## H atom transfer from adsorbed CH3CH to the Si-terminated C54-TiSi2(111) surface, leaving CH2CH*
r²SCAN+rVV10//rev-vdW-DF2 results
remark: the same calculation in rev-vdW-DF2 missed its lab check
barrier height from the adsorbed reactant to the transition state: 0.61 eV

## transition state of the gas-phase protolysis Si(CH3)3(N(CH3)2) + HI → SiI(CH3)2(N(CH3)2) + CH4, singlet path
ωB97X-D3(BJ) results
bond-forming H···C distance: 1.30 angstrom
Mayer bond order of the forming H-C bond: 0.44

## single Rh adatom on Si(100)-(2×1), with one OH and one H on each dimer, and every OH on the same side of the row, including any reaction with the surface
DFT-PBEsol results
remark: the same calculation in r2SCAN+rVV10 missed its lab check; may include a change of the surface itself; an atom lies within the surface; it reacts with the surface, and a lower structure may well be missing
adsorption energy relative to the isolated gas-phase atom (positive = exothermic): 6.13 eV

## dissociation of adsorbed N2H4 into adsorbed NH2NH and H on F-precovered Mo(110) (7.1 F atoms per nm²), 1.12 nm² cell
RPBE//rev-vdW-DF2 results
remark: the layer rearranges into a higher form than its reference, and a lower one may exist
barrier height from the adsorbed reactant to the transition state: 1.02 eV
ETS − E(separately adsorbed products): 1.52 eV
difference in gas-referenced transition-state energy between the covered and clean surfaces (covered − clean): 0.43 eV

## pseudomorphic Hf on Ta(100)
rev-vdW-DF2 results
remark: the same calculation in r2SCAN+rVV10 missed its lab check on wetting
differential formation energy per atom of monolayer 1, unstrained bulk metal reference (wetting if negative): -0.64 eV
layer 2 addition energy per atom, relative to the equilibrium bulk metal: 0.29 eV
layer 3 addition energy per atom, relative to the equilibrium bulk metal: 0.07 eV
Δγ for the first monolayer, bulk-metal reference: -0.94 J m-2
binding energy per atom of the first monolayer relative to free atoms (positive = bound): 7.12 eV
subsurface burial energy of the first monolayer, per atom (negative if burial is favored): 1.11 eV

## the aqueous cleavage of the Si-N bond of Si(NH2)2F-NHSiH3 (a cluster model of silicon nitride) by water, no further explicit waters, etchant at 1 mol/L, associative path
DLPNO-CCSD(T)/CBS//B3LYP-D4 plus ωB97M-V/SMD solvation results
remark: this method missed its lab check
product-complex free energy at 25 °C, referenced to the free reactants: -19.9 kJ/mol

## F⁻-assisted hydrolysis of the Si–N bond in the silicon nitride cluster model Si(OH)3-N(SiH3)2 in aqueous solution, 3 further explicit waters, etchant at 1 mol/L, direct path with no adduct
ωB97M-V/C-PCM//B3LYP-D4 results
remark: this method missed its lab check
G_rel of the reactant complex (RC) at 25 °C, with the infinitely separated reactants set to zero: -1.9 kJ/mol
ΔG‡ relative to separated reactants (Si-O forming, Si-N breaking, H transfer, 25 °C): 92.3 kJ/mol
product-complex free energy at 25 °C, referenced to the free reactants: -18.6 kJ/mol

## VIr3 (Pm-3m), r2SCAN structure
LAK + Boltzmann transport with a constant mean free path results
remark: the same calculation in r2SCAN missed its lab check
Hall carrier concentration nH at 295 K (from the magnitude of the mean RH): 33.0 ×10²² cm⁻³
μ_Hall/ℓ (T = 295 K, MFP ℓ in nm): 0.170 cm²/(V s)

## wurtzite-type AlN with calcium substituted on 16.7% and hafnium on 16.7% of the cation sites, (0001) film at +1% biaxial strain, one quasi-random Al32Ca8Hf8N48 cell
HSE06 on r²SCAN+rVV10 geometries results
remark: this method missed its lab check
calculated energy band gap (counting any defect levels): 2.91 eV

## underdense amorphous InGaZnO4 of density 4.75 g/cm³, In atom (bonded to 5 O; 3.44 Å from the defect) at interstitial H (charge -1; as H on metal; nearest metals Ga at 1.6 Å, Ga at 2.0 Å, Ga at 2.8 Å, Zn at 3.3 Å and In at 3.4 Å)
HSE06 on r²SCAN geometries results
remark: such values missed their lab check, which had only other elements; a learned potential made the glass; usually not the lowest form at this charge
QCC C_Q for In-115: 276 MHz

## interstitial O2 molecule in amorphous In-Ga-Zn oxide (In:Ga:Zn = 4:2:3), at a site beside a void where it rests at charge 0 as a triplet O2 molecule, with O bonded to no metal, and O bonded to no metal, Fermi level at the conduction band minimum, against O2 gas
HSE06 (relaxed in HSE06) results
remark: a learned potential made the glass; not checked against measurements, and a related check on crystals missed; without dispersion; one site in one model
E_f (q = 0): 0.88 eV
E_f (q = -1): -0.16 eV
E_f (q = -2): -0.68 eV

## cubic SrTiO3 (Pm-3m), F on O's site
r²SCAN with HSE06 band edges results
remark: a further charge may be stable; this method missed its lab check
highest stable charge state: 1 e
q_min (lowest stable charge state): 0.00 e

## Fe2P-type Pd2Si, (0001) top surface, current in that plane and perpendicular to [11-20], single crystal with fully diffuse surfaces
r²SCAN + a Boltzmann size-effect model results
remark: not checked against measurements; its bulk resistivity comes from a calculation that missed its lab check; the phonons aren't converged
resistivity at 295 K for a film thickness of 5 nm: 53.4 μΩ cm
resistivity at 295 K for a film thickness of 10 nm: 38.9 μΩ cm
resistivity at 295 K for a film thickness of 20 nm: 31.4 μΩ cm

## gaseous OsF2⁺, sextet, cation of: osmium difluoride
B2GP-PLYP-D3(BJ)//ωB97X-D3(BJ) results
remark: the doublet is spin-contaminated, so the true gap may differ much
sextet-to-doublet electronic energy change: 0.67 eV

## 3C-GaP, V_P–H_i pair, in its lowest form at each charge
DFT-HSE06 results
remark: not checked against measurements
(0/-) CTL above the VBM: 1.63 eV
pressure dependence of the (0/-1) level above EV, d(ET − EV)/dP: 9 meV/GPa
linear pressure coefficient of E_CBM − ε(0/-1): -29 meV/GPa

## amorphous form of Ga2O3, Ga atom (bonded to 4 O and 1 H; to 5 O without the defect; 1.73 Å from the defect) at an O vacancy holding one H (charge +1; as H on metal; the missing O was bonded to 3 Ga; nearest metals Ga at 1.7 Å, Ga at 1.8 Å, Ga at 2.4 Å, Ga at 3.0 Å and Ga at 3.1 Å)
DFT-r2SCAN results
remark: such values missed their lab check; a learned potential made the glass; includes a lasting rearrangement of the glass
⁷¹Ga quadrupole coupling constant (C_Q): 20.9 MHz
η (EFG): 0.84

## solid Nb(C2H6Se)Cl5 (C2H6Se has SMILES C[Se]C), molecular crystal, space group Cmc21, 2 formula units per primitive cell
rev-vdW-DF2 results
remark: this method missed its lab check on differences between like compounds; this functional's sublimation energies depend on the pseudopotentials
energy of sublimation in the static-lattice approximation: 101.2 kJ/mol
molar enthalpy of sublimation at T = 298 K: 96.5 kJ/mol
cohesive energy of the crystal relative to unrelaxed molecules: 103.5 kJ/mol
monomer relaxation energy E(optimized) − E(crystal geometry): -2.3 kJ/mol

## HCOOH(ads) → HCO(ads) + OH(ads) on Ir(111)
r²SCAN+rVV10//rev-vdW-DF2 results
remark: the same calculation in rev-vdW-DF2 missed its lab check
barrier height from the adsorbed reactant to the transition state: 0.32 eV
apparent activation energy relative to the gas-phase reactant: -0.65 eV

## alpha-quartz SiO2 (P3_221, trigonal), As_Si–C_O pair, charge 0, spin 1/2, about C1 symmetry, nucleus: O with 1 Si at 1.61 Å and 1 As at 1.79 Å, 2.67 Å from the atom with the most spin
DD-PBE0 on HSE06 geometries results
¹⁷O isotropic hyperfine coupling constant: -12.9 MHz
anisotropic part b of the ¹⁷O hyperfine interaction (A∥ = a_iso + 2b): -2.98 MHz
e²qQ/h for ¹⁷O: -6.34 MHz
atomic spin population (Voronoi partitioning): 0.016 electrons

## free-standing ZrO2 slab (parent phase: polar orthorhombic Pca21, orientation: (010), cation layers: 6), polar axis c, at -1.5% biaxial strain, bare
HSE06 on r²SCAN+rVV10 geometries results
remark: not checked against measurements; the k-mesh can miss a band edge
mean electron affinity χ of the two faces, referenced to the bulk conduction band minimum: 2.68 eV

## oxygen vacancy in amorphous In–Zn–O (In:Zn = 1:2), 156-atom sample no. 6
DFT-r2SCAN results
remark: a learned potential made the glass; not checked against measurements
percolation threshold energy for long-range hopping above the most stable site, charge state +2: 1.23 eV

## bare (110) face of NiAl, surface Al atom (bonded to 6 Ni and 2 Al, and to F of the adsorbate; 0.3 Å above the adsorbate-free surface's top heavy atom) beside adsorbed atomic F, coverage 1.08 per nm²
PBEsol ΔSCF on r²SCAN+rVV10 geometries results
remark: its lab check passed, but had no case like this
ΔBE(Al 2p3/2) vs. the substrate peak: 0.16 eV

## monoclinic HfO2, N_O–H_i pair, charge -1, spin 1/2, on the O site with 3 Hf at a mean 2.08 Å, about C1 symmetry, nucleus: Hf with 7 O at 2.02 to 2.26 Å, 3.31 Å from the atom with the most spin
DFT-HSE06 results
remark: this charge is never the stable one
atomic spin population (Voronoi partitioning): 0.074 electrons
integrated p spin density inside the atomic PAW sphere: 0.001 electrons
atomic d spin population ρd (PAW sphere): 0.062 electrons

## ion-pair production in the gas phase (e + SeF2 → SeF⁺ + F⁻ + e)
B2GP-PLYP-D3(BJ)//ωB97X-D3(BJ) results
remark: not checked against measurements
thermodynamic threshold (T = 0 K): 9.86 eV

## clean Cu(111), F atom (in FN; bonded to N) of reacted NF3 (split into FN (on Cu) and 2 × F (on Cu)), coverage 1.14 per nm²
PBEsol ΔSCF on r²SCAN+rVV10 geometries results
remark: not checked against measurements; other products may be lower
F 1s core-level shift (CLS) from F bound to N in gas-phase NF3 after conversion to the vacuum scale by adding the adsorbate-free surface's work function: -5.55 eV

## gaseous TiCl3(NHtBu), name: (tert-butylamido)trichlorotitanium
PBE0-D3(BJ)//ωB97X-D3(BJ) results
remark: not checked against measurements
IP_vert: 9.33 eV
vertical electron affinity: 1.64 eV
adiabatic electron affinity: 2.16 eV
anion VDE: 2.56 eV

## TS(IrCl3 + SiH4 → Ir(SiH3)Cl2 + HCl, gas-phase silylation), triplet path, step 1 of 2
ωB97X-D3(BJ) results
imaginary-mode wavenumber (magnitude): 175 cm⁻¹
length of the additional Ir-H bond between the two reactants: 1.63 angstrom
Ir-H Mayer bond order (extra bond between the reactants): 0.59
net Hirshfeld charge on the first reactant moiety: -0.13 e
total spin population on the atoms of the first reactant: 1.98

## I abstraction from CuI* by Al(N(CH3)2)2* to produce Cu* and Al(N(CH3)2)2I* on the Al-terminated θ-CuAl2(001) slab
harmonic transition-state theory on r²SCAN+rVV10//rev-vdW-DF2 results
remark: the same calculation in rev-vdW-DF2 missed its lab check on barriers
log10(kf/s⁻¹) at 200 °C, per site at unit coverages: 6.2
log10(kf/s⁻¹) at 300 °C, per site at unit coverages: 7.2
log10(kf/s⁻¹) at 400 °C, per site at unit coverages: 7.9

## the reaction 3 CuAl2(s) + Al(CH3)3(g) → Al4C3(s) + 3 CuAl(s) + 9/2 H2(g)
rev-vdW-DF2 results
remark: this method missed its lab check, putting depositions too far uphill
reaction energy (electronic): -0.13 eV
reaction Gibbs energy at 200 °C with all gaseous species at partial pressures of 1 bar: -2.18 eV
reaction Gibbs energy at 300 °C with all gaseous species at partial pressures of 1 bar: -2.44 eV
reaction Gibbs energy at 400 °C with all gaseous species at partial pressures of 1 bar: -2.70 eV

## β-Si3N4(0001) surface with 6.0 OH groups and 6.0 NH groups per nm², etch step (*N)2SiF2 + HF(g) + HF(g) → (*N)SiF3 + *NH + HF(g) (HF breaking the Si-N back bond, with a second HF as the proton's relay; once the site has reacted with 1 HF; the site also has a dative bond to *NH2), 1.50 nm² cell
r²SCAN+rVV10 results
remark: one edge is a state of the slab's back; the surface is metastable, as it has a lower form
position of the slab's highest filled level prior to reaction, with the vacuum level set to zero: -6.40 eV
E_LUMO − E_vac of the slab before reaction: -1.82 eV

## tetragonal (P42/nmc) ZrO2 with V on 12.5% of the cation sites and N on 6.25% of the anion sites, stress-free, one quasi-random Zr28V4O60N4 cell
DFT-HSE06 results
remark: not checked against measurements; the tetragonal cell is distorted, and is tetragonal only on average
calculated energy band gap (counting any defect levels): 3.84 eV

## clean W(110), tetrakis(dimethylamido)titanium adsorbed, 1.13 nm² cell
RPBE//r²SCAN+rVV10 results
remark: not checked against measurements
ΔE_ads for the molecularly adsorbed state (negative = stable): -0.10 eV